Computed values

We ran rev-vdW-DF2 on the reaction Rh(cod)* + O* → Rh* + cyclo[CH(O)CH2CH2CHCHCH2CH2CH]* on Rh(100) (cod: 1,5-cyclooctadiene) (remark: the saddle is only one stage's, and another may be higher; DFT didn't follow the whole path) and found that its TS Rh···C distance (bond cleavage) is 2.05 angstrom, its C–O distance in the transition state, forming bond is 2.04 angstrom, its magnitude of the imaginary frequency at the transition state in the rigid-slab approximation is 332 cm-1, its net Bader charge of the adsorbate at the transition state is -0.58 e and its zero-point energy correction to the forward activation energy is -0.08 eV.

We ran rev-vdW-DF2 on the reaction Rh(CH2CHCH2)* → Rh* + CH2CHCH2* on Si-terminated MnP-type RhSi(011) (axes b < a < c) precovered with 15.2 Si per nm² (1.58 nm² surface supercell) (remark: the saddle has no imaginary mode on a rigid slab; the surface itself rearranges) and found that its TS Rh···C distance (bond cleavage) is 3.50 angstrom, its net Bader charge of the adsorbate at the transition state is -1.55 e and its zero-point energy correction to the forward activation energy is -0.03 eV.